Calculated properties

Calculations on cubic ZnS (F-43m) with In on 6.25% of the Zn sites (1.6×10²¹ cm⁻³) (periodic array of neutral dopants, at the undoped r2SCAN lattice, no spin-orbit coupling) with HSE06 on r²SCAN geometries (remark: not checked against measurements) yield a calculated undoped band-gap energy E$_{g0}$ of 3.355 eV and a calculated doped-supercell band gap (filled to empty bands, sampled k-points) of 0.235 eV.
Calculations on the ScBr$_3$ + Si$_2$Cl$_6$ → Sc(SiCl$_3$)Br$_2$ + SiBrCl$_3$ silylation transition state in the gas phase (reaction path with 2S+1 = 1) with ωB97X-D3(BJ) yield a forming Si–Br bond length of 2.23 angstrom and a forming-bond Si-Br Mayer BO of 1.06.
With r²SCAN, we obtain for an In atom (with a share of the trapped electrons; neighbours O at 2.14, 2.31, 2.31 and 2.45 Å; nearest metal In at 2.91 Å; 4.28 Å from the defect) at interstitial H (charge -1; as a hydroxyl; nearest metals Ga at 2.7 Å, Ga at 2.7 Å, In at 2.8 Å, In at 2.8 Å and Ga at 3.2 Å) in amorphous In-Ga oxide (In:Ga = 3:1) (remark: a learned potential made the glass; metals trap two of the electrons, and in HSE06 such forms are almost never as stable as charge +1; includes a lasting rearrangement of the glass) a change in s-orbital occupation in the atomic sphere relative to the same atom in the defect-free structure of 0.16.
With PBEsol on r²SCAN geometries, we obtain for Re_Ta in a-Ta$_{39}$Al$_{14}$N$_{47}$ (site average) (remark: not checked against measurements; a learned potential made the glass; some hops don't start from their lowest state; sites were chosen for an easy hop of the host's atom) a binding energy to a neighboring Ta vacancy (positive = attractive) of -0.24 eV, a vacancy-mediated migration barrier into an adjacent Ta vacancy of 1.21 eV and a vacancy-hop activation energy relative to Ta self-diffusion (migration barrier difference minus binding energy) of -0.07 eV.
With HSE, we obtain for a defect pair of nitrogen at the oxygen position and lanthanum at the zirconium position in monoclinic zirconia (P2$_1$/c) (charge -1, spin 1/2, on the O site with 4 Zr at a mean 2.21 Å, about C1 symmetry, nucleus: Zr with 6 O at 2.05 to 2.36 Å and 1 N at 2.19 Å, 2.19 Å from the atom with the most spin) (remark: this charge is never the stable one; the isotropic part is numerically unsure by about 3 MHz; the isotropic part lacks core polarization) a ⁹¹Zr Fermi contact term A$_{iso}$ of 10.8 MHz.
Calculations on an ordered monolayer of the phosphonic acid C11H25O3P (R-PO(OH)2 → RPO3H* + ½ H2, R = undecyl) on bare Al(111) substrate (1-molecule cell, 4.84 molecules/nm²) with rev-vdW-DF2 (remark: not checked against measurements) yield a surface work function prior to functionalisation of 4.32 eV.
With ωB97M-V/C-PCM//B3LYP-D4, we obtain for the silicon nitride wet-etch step in which two HF molecules cleave the Si-N bond of the model cluster Si(NH$_2$)(OH)$_2$-N(SiH$_3$)$_2$ in water (3 extra explicit H2O, [preassociated etchant] = 1 M, associative mechanism) (remark: this method missed its lab check; the change with temperature is unreliable; probably overstates the barrier, as another protonated group would leave first; ωB97M-V's Si-N barriers are far below those from measured etch rates) a log10(k$_{Eyring}$/s⁻¹) per bond at 80 °C with 1 mol/L pre-associated etchant of 6.9.
With RPBE, we obtain for diffusion of the pair of substitutional S and a vacancy on Al sites along the Σ11 (113)[1-10] symmetric tilt grain boundary in L12 Al3Sc (remark: not checked against measurements; a lower path may exist) an E$_m$ along [1-10] of 1.24 eV, an E$_m$ along [33-2] of 1.51 eV, a migration barrier along the easiest direction, referenced to bulk of 0.01 eV and a migration barrier in the easiest direction minus the bulk's, plus the segregation energy of -0.75 eV.
Calculations on nickel at the titanium position in rutile titanium dioxide (P4$_2$/mnm) (net charge 0 e) with r²SCAN (remark: such values missed their lab check; metastable, as the same atoms form a lower defect; the ground state's spin is unsure) yield a ΔE$_B$(O 1s) relative to the perfect crystal (initial state, mean of 6 atoms 1.9 Å from the defect centre) of 0.35 eV, a ΔE$_B$(O 1s) relative to the perfect crystal (initial state, mean of 4 atoms 3.5 Å from the defect centre) of -0.02 eV and a ΔE$_B$(O 1s) relative to the perfect crystal (initial state, mean of 2 atoms 5.4 Å from the defect centre) of -0.04 eV.
With r²SCAN+rVV10, we obtain for the band of the W-O stretch of O bonded to Mo and three W (mixed with the antisymmetric W-O stretch of O bonded to Mo and three W; antisymmetric Mo-O stretch of O bonded to Mo and three W; the 3rd highest in wavenumber of 3 such; one mode per cell) at the reacting site after the step MoO2Cl* → MoO2* + Cl* (earlier: MoO2Cl2 dissociates at its bond to Cl) on adsorbate-free W(110) (computational cell 1.1 nm² in area) (remark: not checked against measurements; other bonds also changed, which the equation doesn't show; the product may have lower forms) an IR intensity per cell with the field normal to the surface of 0.0 km/mol.
Calculations on an O atom (neighbours Zn at 2.00 Å (which has 4 O), Zn at 2.09 Å (4 O), In at 2.11 Å (5 O), In at 2.20 Å (6 O)) in amorphous mixed oxide of indium, gallium and zinc in the atomic proportions 1:1:4 (sample 6, generated by quenching, no defect introduced, smeared by 1 eV, energy axis anchored to the peak position measured for ZnO) with LAK with a full core hole on r²SCAN geometries (remark: not checked against measurements; a learned potential made the glass) yield a cross section at the 1st of 3 maxima in the O K-edge NEXAFS spectrum of 0.98 Mb, an O K-edge XAS peak cross-section (peak 2 of 3) of 0.84 Mb and an O K-edge XANES peak cross-section (peak 3 of 3) of 0.63 Mb.
With ωB97X-D3(BJ), we obtain for the gas-phase reaction SiH$_2$I$_2$ + HN(CH$_3$)$_2$ → SiH$_2$IN(CH$_3$)$_2$ + HI an entropy of reaction at 298 K and 1 bar of -19.1 J/(mol K) and a vibrational zero-point term in Δ$_r$H of -12.6 kJ mol⁻¹.
With transition-state theory on r²SCAN+rVV10, we obtain for the reaction H(g) + CH3* → CH4(g) (abstraction by a radical) at a surface Si atom at a step's edge on otherwise H-covered 4H-SiC(000-1) with bilayer steps (a neighbouring Si bears H, 2.62 nm² cell) (remark: this method missed its lab check on barriers) a log10 of the gas-surface reaction rate in s⁻¹ per free site at a reactant gas pressure of 1 Torr and 1100 °C of 2.8, a log10 of the gas-surface reaction rate in s⁻¹ per free site at a reactant gas pressure of 1 Torr and 1350 °C of 3.2 and a log10 of the gas-surface reaction rate in s⁻¹ per free site at a reactant gas pressure of 1 Torr and 1600 °C of 3.6.
Calculations on the reaction Ge-H* + ZnEt2 → Ge-ZnEt* + C2H6 (ligand exchange on a hydrogen-ended surface) on Ge(111) surface with every top-layer Ge atom singly H-terminated (slab model with a 1.25 nm² lateral cell) with transition-state theory on ωB97M-V//r²SCAN+rVV10 with a CCSD(T) cluster correction (remark: not checked against measurements) yield a log10 of the gas-surface reaction rate in s⁻¹ per free site at a reactant gas pressure of 1 Torr and 100 °C of -10.8, a log10 of the gas-surface reaction rate in s⁻¹ per free site at a reactant gas pressure of 1 Torr and 200 °C of -8.3, a log10 of the gas-surface reaction rate in s⁻¹ per free site at a reactant gas pressure of 1 Torr and 300 °C of -6.6, a log10 of the gas-surface reaction rate in s⁻¹ per free site at a reactant gas pressure of 1 Torr and 400 °C of -5.4, a common logarithm of the rate constant in s⁻¹ for the adsorbed reactant to cross the barrier at 100 °C of -4.7 and a common logarithm of the rate constant in s⁻¹ for the adsorbed reactant to cross the barrier at 200 °C of -1.0.
Calculations on the ligand transfer F* + SiCl(CH3)3 → Cl* + SiF(CH3)3, which hands Cl to a top Al atom (originally bonded to 2 O and 2 F) on amorphous Al$_2$O$_3$ surface with an F coverage of 7.2 nm⁻² (periodic surface cell, 1.11 nm² in area) with r²SCAN+rVV10 (remark: one patch of a glass that a learned potential made; the surface is metastable, as it has a lower form) yield a d(Cl–Al) of the new bond in the product of 2.08 angstrom.
With collision-limit rate theory on ωB97M-V//ωB97X-D3(BJ), we obtain for the vapor-phase conversion of ZrH$_2$Cl$_2$ and BH$_3$ into ZrH$_3$Cl and BH$_2$Cl by exchange of ligands (remark: not checked against measurements; no saddle was found, and the real rate may be far lower; the pair may be trapped as a complex) a log₁₀ of an upper limit to the reaction efficiency per collision at 100 °C in the high-pressure limit of -16.2, a log₁₀ of an upper limit to the reaction efficiency per collision at 200 °C in the high-pressure limit of -12.7, a log₁₀ of an upper limit to the reaction efficiency per collision at 300 °C in the high-pressure limit of -10.4 and a log₁₀ of an upper limit to the reaction efficiency per collision at 400 °C in the high-pressure limit of -8.8.
With ωB97M-V/C-PCM//B3LYP-D4, we obtain for aqueous Zr–N bond cleavage by H2O in ZrF$_3$-NH$_2$ (oxidized Zr nitride surface cluster) (hydrolysis in pure water, 3 additional explicit water molecules) (remark: this method missed its lab check; the change with temperature is unreliable; the metal has fewer neighbors than in many solids, so may react far more easily than its film; the metal may hold too few waters; ωB97M-V's barriers on metals are below measured ones) a log10 of the pseudo-first-order Eyring rate constant per bond in s⁻¹ at 80 °C in pure water of 5.4 and a log10 of the pseudo-first-order Eyring rate constant per bond in s⁻¹ at 160 °C in pure water of 6.7.
Calculations on Co_2 supported on β-Si$_3$N$_4$ (10-10) with 4.5 NH$_2$ per nm² and 4.5 NH per nm² (most favorable adsorption geometry found, cluster unreacted with the surface) with GGA-PBEsol (remark: the same calculation in r2SCAN+rVV10 missed its lab check; may include a change of the surface itself; an atom lies within the surface) yield a −E$_{form}$ per atom of the adsorbed cluster, relative to isolated adatoms (positive = stable) of 1.30 eV and a dissociation energy for loss of one atom as an isolated adatom of 2.61 eV.
Calculations on the reaction Rh(acac)(cod)* → Rh(cyclo[CCH2CH2CHCHCH2CH2CH])(acac)* + H* on Rh(211) precovered with 5.6 Al per nm² (1.78 nm² cell, acac: acetylacetonate, cod: 1,5-cyclooctadiene) with optB88-vdW//rev-vdW-DF2 (remark: the same calculation in rev-vdW-DF2 missed its lab check on clean surfaces' barriers) yield a saddle-point energy with respect to the gaseous reactant of -2.63 eV.
With r²SCAN ΔSCF, we obtain for an In atom (neighbours O at 2.03, 2.08, 2.14 and 2.51 Å; H at 1.78 Å; nearest metal Zn at 2.94 Å; 1.78 Å from the defect) at an O vacancy holding one H (charge +1; as H on metal; the missing O was bonded to 3 In; nearest metals In at 2.0 Å, In at 2.3 Å, In at 3.4 Å, In at 3.6 Å and In at 3.8 Å) in indium zinc oxide (amorphous, 2 In per 1 Zn) (remark: not checked against measurements; a learned potential made the glass; without the cell's charged background, about 0.2 eV higher per unit of positive charge) an In 3d XPS binding energy shift vs. the mean over In atoms in the defect-free film of 0.33 eV.
With r²SCAN on r²SCAN+rVV10 geometries, we obtain for 2H-MoSe$_2$ (space group P63/mmc) with Cl replacing 1% of the Se atoms (3.2×10²⁰ cm⁻³) (3D bulk layered phase, charge-neutral ordered dopants, undoped r2SCAN+rVV10 cell, 3m dopant site, no spin-orbit) (remark: the same calculation in HSE06 missed its lab check; another form is close in energy, and other methods may prefer it) an optical effective mass for the same electron doping modeled by a rigid Fermi-level shift in the undoped host of 0.638 m_0 and an unscreened plasma energy of the undoped host in the rigid-band approximation at the same electron concentration of 0.835 eV.
Calculations on a C atom (in a molecule with no bond to the surface; bonded to 2 H, N and C; one of 2 alike) of intact adsorbed SiMe3(NEt2) on α-cristobalite SiO$_2$(101) surface with 4.9 single silanol groups per nm² (adsorbed at a surface density of 0.61 × 10¹⁴ per cm²) with PBEsol ΔSCF on r²SCAN+rVV10 geometries (remark: not checked against measurements) yield a core-level C 1s binding-energy shift (relative to C bonded to 2 H, N and C in gaseous SiMe3(NEt2)) of -0.09 eV.
Calculations on an O atom (bonded to 2 Ga and 2 Zn; 3.28 Å from the defect) at interstitial H (charge +1; as a hydroxyl; nearest metals Ga at 2.4 Å, Zn at 2.5 Å, Ga at 2.5 Å, Ga at 2.6 Å and Zn at 3.3 Å) in amorphous Ga-Zn oxide (Ga:Zn = 2:1) with r²SCAN (remark: such values missed their lab check; a learned potential made the glass) yield a ¹⁷O quadrupolar coupling constant C_Q of -3.97 MHz and an asymmetry parameter η of the electric field gradient tensor of 0.61.
Calculations on solid Fe(C14H16) (C14H16 has SMILES CC(CCc1ccc[cH-]1)c1ccc[cH-]1) (molecular crystal in the P21/c structure, primitive cell of 4 formula units) with rev-vdW-DF2 (remark: this method missed its lab check on differences between like compounds; this functional's sublimation energies depend on the pseudopotentials) yield a static-lattice sublimation energy of 99.9 kJ mol⁻¹, a molar sublimation enthalpy Δ_subH_m(298 K) of 94.2 kJ mol⁻¹, a cohesive energy of the crystal relative to unrelaxed molecules of 100.8 kJ mol⁻¹ and a negative of the intramolecular strain energy in the crystal of -0.9 kJ mol⁻¹.